At the B2GP-PLYP-D3(BJ)//ωB97X-D3(BJ) level, the gas-phase dissociative ionization e⁻ + Hthd → (CH3)2CC(OH)CHC(O)C(CH3)3 + CH3⁺ + 2 e⁻ (parent molecule: 2,2,6,6-tetramethyl-3,5-heptanedione (enol)) (remark: this method's mean absolute error is over its lab check's limit) shows a minimum energy thermochemically required for the reaction at 0 K of 12.88 eV.
According to ωB97M-V//ωB97X-D3(BJ), the gas-phase dissociative electron attachment e⁻ + TaCl4(NMe2) → TaCl3(NMe2) + Cl⁻ (remark: not checked against measurements) has a minimum energy thermochemically required for the reaction at 0 K of 0.13 eV.
At the PBE0-D3(BJ)//ωB97X-D3(BJ) level, the ionizing collision of an electron with a free MoO₂H molecule producing Mo(O)H + O⁺ + 2e (remark: not checked against measurements) shows a minimum energy thermochemically required for the reaction at 0 K of 20.07 eV.
At the ωB97M-V//ωB97X-D3(BJ) level, the gas-phase electron-impact dissociative ionization e + WHF₅ → WF₅⁺ + H + 2e (remark: not checked against measurements) shows a minimum energy thermochemically required for the reaction at 0 K of 11.09 eV.
According to ωB97M-V//ωB97X-D3(BJ), the gas-phase ion-pair formation e⁻ + GeMe3F → GeMe3⁺ + F⁻ + e⁻ (remark: not checked against measurements) has a minimum energy thermochemically required for the reaction at 0 K of 8.66 eV.
According to r²SCAN-D4//ωB97X-D3(BJ), the gas-phase dissociative ionization e⁻ + Mo(NtBu)2H → Mo(NtBu)H⁺ + NtBu + 2 e⁻ (remark: not checked against measurements; the double hybrid and the other functionals disagree) has a minimum energy thermochemically required for the reaction at 0 K of 11.23 eV.
According to r²SCAN-D4//ωB97X-D3(BJ), dissociative electron ionisation of an isolated ZnCl₂(PH₃) molecule into ZnCl₂⁺, neutral PH₃ and 2 outgoing electrons (remark: not checked against measurements) has a minimum energy thermochemically required for the reaction at 0 K of 11.71 eV.
At the PBE0-D3(BJ)//ωB97X-D3(BJ) level, the gas-phase dissociative electron attachment e⁻ + SnH3(NEt2) → SnH3⁻ + NEt2 (remark: not checked against measurements) shows a minimum energy thermochemically required for the reaction at 0 K of 0.54 eV.
According to CCSD(T)//ωB97X-D3(BJ), dissociative electron capture by gaseous LaCl₂Br to give LaCl₂⁻ and atomic bromine (remark: not checked against measurements) has a minimum energy thermochemically required for the reaction at 0 K of 3.19 eV.
At the B2GP-PLYP-D3(BJ)//ωB97X-D3(BJ) level, the gas-phase ion-pair formation e⁻ + GaMe(vinyl) → GaMe⁺ + C2H3⁻ + e⁻ (remark: not checked against measurements) shows a minimum energy thermochemically required for the reaction at 0 K of 8.96 eV.
At the ωB97M-V//ωB97X-D3(BJ) level, the gas-phase dissociative ionization e⁻ + SiMe2Br2 → SiMe2Br + Br⁺ + 2 e⁻ (remark: not checked against measurements) shows a minimum energy thermochemically required for the reaction at 0 K of 15.87 eV.
At the PBE0-D3(BJ)//ωB97X-D3(BJ) level, the gas-phase dissociative ionization e⁻ + Nb(vinyl)Cl4 → NbCl4⁺ + C2H3 + 2 e⁻ (remark: not checked against measurements) shows a minimum energy thermochemically required for the reaction at 0 K of 9.74 eV.
At the r²SCAN-D4//ωB97X-D3(BJ) level, the H⁻ + WCl₃⁺ ion-pair channel of gas-phase WHCl₃ under electron impact (remark: not checked against measurements; a ground state's spin is unsure) shows a minimum energy thermochemically required for the reaction at 0 K of 10.26 eV.
At the r²SCAN-D4//ωB97X-D3(BJ) level, the gas-phase dissociative electron attachment e⁻ + HfOBr2 → HfOBr⁻ + Br (remark: not checked against measurements) shows a minimum energy thermochemically required for the reaction at 0 K of 2.69 eV.
According to r²SCAN-D4//ωB97X-D3(BJ), the Cl⁻ + SnF⁺ ion-pair channel of gas-phase SnFCl under electron impact (remark: not checked against measurements) has a minimum energy thermochemically required for the reaction at 0 K of 7.86 eV.
According to PBE0-D3(BJ)//ωB97X-D3(BJ), the gas-phase dissociative ionization e⁻ + InH2Ph → InHPh⁺ + H + 2 e⁻ (remark: not checked against measurements) has a minimum energy thermochemically required for the reaction at 0 K of 9.03 eV.
At the PBE0-D3(BJ)//ωB97X-D3(BJ) level, H⁻ production by DEA to gas-phase SiH₂(OH)₂ with SiH(OH)₂ as the neutral fragment (remark: not checked against measurements) shows a minimum energy thermochemically required for the reaction at 0 K of 3.22 eV.
At the PBE0-D3(BJ)//ωB97X-D3(BJ) level, the gas-phase dissociative ionization e⁻ + SiCl2(NMe3) → SiCl2 + NMe3⁺ + 2 e⁻ (remark: not checked against measurements) shows a minimum energy thermochemically required for the reaction at 0 K of 8.77 eV.
According to B2GP-PLYP-D3(BJ)//ωB97X-D3(BJ), the VO⁺ + OH⁻ channel in the electron-impact ion-pair dissociation of gas-phase VO(OH) (remark: not checked against measurements) has a minimum energy thermochemically required for the reaction at 0 K of 9.95 eV.
According to B2GP-PLYP-D3(BJ)//ωB97X-D3(BJ), the gas-phase dissociative ionization e⁻ + ZnMe(CH2Ph) → Zn(CH2Ph) + CH3⁺ + 2 e⁻ (remark: not checked against measurements) has a minimum energy thermochemically required for the reaction at 0 K of 12.76 eV.
According to CCSD(T)//ωB97X-D3(BJ), loss of a neutral Ir atom on electron ionization of gaseous Ir(NO) to leave NO⁺ and 2 free electrons (remark: not checked against measurements; some of this molecule's thresholds have a large triples correction; includes a large, rough spin-orbit shift) has a minimum energy thermochemically required for the reaction at 0 K of 12.12 eV.
At the r²SCAN-D4//ωB97X-D3(BJ) level, the gas-phase DEA channel Fe(CO)(NO)₂ + e⁻ → Fe(CO)(NO)⁻ + NO (remark: not checked against measurements) shows a minimum energy thermochemically required for the reaction at 0 K of 1.50 eV.
According to ωB97M-V//ωB97X-D3(BJ), the gas-phase dissociative electron attachment e⁻ + WSCl4 → WSCl3 + Cl⁻ (remark: not checked against measurements) has a minimum energy thermochemically required for the reaction at 0 K of -0.82 eV.
According to r²SCAN-D4//ωB97X-D3(BJ), the gas-phase dissociative ionization e⁻ + GeClBr → GeBr⁺ + Cl + 2 e⁻ (remark: not checked against measurements) has a minimum energy thermochemically required for the reaction at 0 K of 11.46 eV.
According to B2GP-PLYP-D3(BJ)//ωB97X-D3(BJ), the Br⁻ + RuO₂Br⁺ ion-pair channel of gas-phase RuO₂Br₂ under electron impact (remark: not checked against measurements; a ground state's spin is unsure) has a minimum energy thermochemically required for the reaction at 0 K of 9.02 eV.
At the ωB97M-V//ωB97X-D3(BJ) level, the gas-phase dissociative electron attachment e⁻ + Zr(OiPr)4 → Zr(OiPr)3 + OiPr⁻ (remark: not checked against measurements) shows a minimum energy thermochemically required for the reaction at 0 K of 3.22 eV.
According to r²SCAN-D4//ωB97X-D3(BJ), the Cl⁻ + Ni(NH₂)⁺ ion-pair channel of gas-phase NiCl(NH₂) under electron impact (remark: not checked against measurements) has a minimum energy thermochemically required for the reaction at 0 K of 8.45 eV.
According to CCSD(T)//ωB97X-D3(BJ), the gas-phase dissociative ionization e⁻ + SiCpCl2 → SiCpCl + Cl⁺ + 2 e⁻ (remark: not checked against measurements) has a minimum energy thermochemically required for the reaction at 0 K of 15.45 eV.
According to B2GP-PLYP-D3(BJ)//ωB97X-D3(BJ), the gas-phase dissociative electron attachment e⁻ + InMe2(PH3) → InMe(PH3) + CH3⁻ (remark: not checked against measurements) has a minimum energy thermochemically required for the reaction at 0 K of 1.13 eV.
At the PBE0-D3(BJ)//ωB97X-D3(BJ) level, the gas-phase ion-pair formation e⁻ + Au(CNMe) → Au⁺ + CNMe⁻ (as loosely held pieces) + e⁻ (CNMe: methyl isocyanide) (remark: not checked against measurements) shows a minimum energy thermochemically required for the reaction at 0 K of 10.65 eV.
According to r²SCAN-D4//ωB97X-D3(BJ), the gas-phase dissociative ionization e⁻ + isoprene → CH2CHC(CH2)2⁺ (rearranged) + H + 2 e⁻ (parent molecule: 2-methyl-1,3-butadiene) has a minimum energy thermochemically required for the reaction at 0 K of 11.59 eV.
According to B2GP-PLYP-D3(BJ)//ωB97X-D3(BJ), the gas-phase dissociative electron attachment e⁻ + PH2(SiMe3) → PH2 + SiMe3⁻ (remark: not checked against measurements) has a minimum energy thermochemically required for the reaction at 0 K of 2.39 eV.